Compound, Space group, Method, Result
sodium lead cerium telluride NaPb2CeTe4, P2/m, r2SCAN+rVV10, convex hull distance ΔE_hull 33 meV/atom; cohesive energy (E_coh) 3.71 eV atom⁻¹; ρ_calc 6.68 g/cc; DFT+SOC formation energy -0.935 eV atom⁻¹
cesium manganese oxide CsMn3O6, C2/m, r2SCAN+U shifted to the HSE06 gap, theoretical absorption edge offset above Eg 0.10 eV; threshold energy for direct absorption of 10 per micrometer 2.63 eV; direct-transition absorption coefficient α(589 nm) 0.00 per μm; maximum theoretical PV efficiency for a 0.5-micrometer-thick absorber (direct absorption only) 15.2 %
titanium nickel boride TiNiB4, P6/mmm, r2SCAN, Ti 3d PDOS at EF (states/eV/Ti atom) 0.095; Ni 3d PDOS at EF (states/eV/Ni atom) 0.096; B 2p PDOS at EF (states/eV/B atom) 0.025
niobium tungsten oxide Nb2WO6, P4_2/mnm, r2SCAN+U, modulus of elasticity in shear 87.5 GPa; E-modulus 234 GPa; Poisson's ratio ν 0.34; ρ_calc 7.23 g/cc; bulk modulus B 242 GPa; AU 2.2
NpH3CPO5, P-1, r2SCAN+rVV10, net spin moment 0.00 μ_B/atom
francium gallium hydride FrGaH3, C2/m, r2SCAN, average electron effective mass 0.41 m_e
Ni6AuZnN2, Fm-3m, r2SCAN, net spin moment 0.05 μ_B/atom
intermetallic TiNi6Al3, P2_1/m, r2SCAN, ⟨V_Bader⟩(Ti) 9.4 Å^3; ⟨V_Bader⟩(Ni) 15.1 Å^3; ⟨V_Bader⟩(Al) 5.6 Å^3